{"compound": "BeSiN2", "space_group": "P-4m2", "method": "DFT-r2SCAN", "density-of-states mass of the electrons [mₑ]": 0.60, "electron mass in the lightest direction [mₑ]": 0.30, "electron mass in the heaviest direction [mₑ]": 0.42, "electrons' distance to the next band at their edge [eV]": 0.00, "density-of-states mass of the holes [mₑ]": 3.34, "hole mass in the lightest direction [mₑ]": 1.05}
{"compound": "MgPH", "space_group": "Ama2", "method": "DFT-r2SCAN", "density-of-states mass of the electrons [mₑ]": 0.58, "electron mass in the lightest direction [mₑ]": 0.36, "electron mass in the heaviest direction [mₑ]": 0.77, "electrons' distance to the next band at their edge [eV]": 0.07, "density-of-states mass of the holes [mₑ]": 0.78, "hole mass in the lightest direction [mₑ]": 0.26}
{"compound": "Zn4Sb2O9", "space_group": "P-3c1", "method": "DFT-r2SCAN", "density-of-states mass of the electrons [mₑ]": 0.24, "electron mass in the lightest direction [mₑ]": 0.25, "electron mass in the heaviest direction [mₑ]": 0.25, "electrons' distance to the next band at their edge [eV]": 1.65, "density-of-states mass of the holes [mₑ]": 2.64, "hole mass in the lightest direction [mₑ]": 1.32}
{"compound": "Ge4Te3Se", "space_group": "R3m", "method": "r2SCAN+rVV10", "density-of-states mass of the electrons [mₑ]": 0.84, "electron mass in the lightest direction [mₑ]": 0.20, "electron mass in the heaviest direction [mₑ]": 0.52, "electrons' distance to the next band at their edge [eV]": 0.34, "density-of-states mass of the holes [mₑ]": 0.77, "hole mass in the lightest direction [mₑ]": 0.19}
{"compound": "ScSI", "space_group": "Pmmn", "method": "DFT-r2SCAN", "density-of-states mass of the electrons [mₑ]": 6.22, "electron mass in the lightest direction [mₑ]": 1.15, "electron mass in the heaviest direction [mₑ]": 4.97, "electrons' distance to the next band at their edge [eV]": 0.67, "density-of-states mass of the holes [mₑ]": 0.62, "hole mass in the lightest direction [mₑ]": 0.23}
{"compound": "hexagonal GeSb2Te4", "space_group": "R-3m", "method": "r2SCAN+rVV10", "density-of-states mass of the electrons [mₑ]": 0.97, "electron mass in the lightest direction [mₑ]": 0.11, "electron mass in the heaviest direction [mₑ]": 0.42, "electrons' distance to the next band at their edge [eV]": 0.12, "density-of-states mass of the holes [mₑ]": 0.12, "hole mass in the lightest direction [mₑ]": 0.07}
{"compound": "Ga2InSe3", "space_group": "P1", "method": "r2SCAN+rVV10", "density-of-states mass of the electrons [mₑ]": 0.14, "electron mass in the lightest direction [mₑ]": 0.14, "electron mass in the heaviest direction [mₑ]": 0.14, "electrons' distance to the next band at their edge [eV]": 0.74, "density-of-states mass of the holes [mₑ]": 0.71, "hole mass in the lightest direction [mₑ]": 0.14}
{"compound": "beta-VAg3O4", "method": "r2SCAN+rVV10", "density-of-states mass of the electrons [mₑ]": 0.66, "electron mass in the lightest direction [mₑ]": 0.66, "electron mass in the heaviest direction [mₑ]": 0.67, "electrons' distance to the next band at their edge [eV]": 1.62, "density-of-states mass of the holes [mₑ]": 4.31, "hole mass in the lightest direction [mₑ]": 1.51}
{"compound": "Al2PbS4", "space_group": "Cccm", "method": "DFT-r2SCAN", "density-of-states mass of the electrons [mₑ]": 1.29, "electron mass in the lightest direction [mₑ]": 0.49, "electron mass in the heaviest direction [mₑ]": 5.41, "electrons' distance to the next band at their edge [eV]": 0.42, "density-of-states mass of the holes [mₑ]": 2.02, "hole mass in the lightest direction [mₑ]": 0.61}
{"compound": "CdHgRb2Br6", "space_group": "Fm-3m", "method": "r2SCAN+rVV10", "density-of-states mass of the electrons [mₑ]": 0.14, "electron mass in the lightest direction [mₑ]": 0.14, "electron mass in the heaviest direction [mₑ]": 0.14, "electrons' distance to the next band at their edge [eV]": 4.47, "density-of-states mass of the holes [mₑ]": 3.59, "hole mass in the lightest direction [mₑ]": 0.59}
{"compound": "SnCa2O4", "space_group": "Pbam", "method": "DFT-r2SCAN", "density-of-states mass of the electrons [mₑ]": 0.39, "electron mass in the lightest direction [mₑ]": 0.33, "electron mass in the heaviest direction [mₑ]": 0.46, "electrons' distance to the next band at their edge [eV]": 1.55, "density-of-states mass of the holes [mₑ]": 7.21, "hole mass in the lightest direction [mₑ]": 2.16}
{"compound": "Mg3P2", "space_group": "P-3m1", "method": "DFT-r2SCAN", "density-of-states mass of the electrons [mₑ]": 0.56, "electron mass in the lightest direction [mₑ]": 0.26, "electron mass in the heaviest direction [mₑ]": 0.41, "electrons' distance to the next band at their edge [eV]": 3.54, "density-of-states mass of the holes [mₑ]": 0.77, "hole mass in the lightest direction [mₑ]": 0.17}
{"compound": "Cd2CaAs2", "space_group": "P-3m1", "method": "r2SCAN+rVV10", "density-of-states mass of the electrons [mₑ]": 0.10, "electron mass in the lightest direction [mₑ]": 0.08, "electron mass in the heaviest direction [mₑ]": 0.20, "electrons' distance to the next band at their edge [eV]": 0.38, "density-of-states mass of the holes [mₑ]": 0.71, "hole mass in the lightest direction [mₑ]": 0.32}
{"compound": "MoNa2Se4", "space_group": "I-42m", "method": "DFT-r2SCAN", "density-of-states mass of the electrons [mₑ]": 0.56, "electron mass in the lightest direction [mₑ]": 0.38, "electron mass in the heaviest direction [mₑ]": 0.79, "electrons' distance to the next band at their edge [eV]": 0.29, "density-of-states mass of the holes [mₑ]": 1.45, "hole mass in the lightest direction [mₑ]": 0.86}
{"compound": "ordered ReSe0.75S1.25", "space_group": "P1", "method": "r2SCAN+rVV10", "density-of-states mass of the electrons [mₑ]": 1.31, "electron mass in the lightest direction [mₑ]": 0.51, "electron mass in the heaviest direction [mₑ]": 6.23, "electrons' distance to the next band at their edge [eV]": 0.81, "density-of-states mass of the holes [mₑ]": 2.33, "hole mass in the lightest direction [mₑ]": 0.90}
{"compound": "Zr2N2ICl", "space_group": "Pmmn", "method": "r2SCAN+rVV10", "density-of-states mass of the electrons [mₑ]": 1.38, "electron mass in the lightest direction [mₑ]": 0.33, "electrons' distance to the next band at their edge [eV]": 0.00, "density-of-states mass of the holes [mₑ]": 1.71, "hole mass in the lightest direction [mₑ]": 0.18, "holes' distance to the next band at their edge [eV]": 0.24}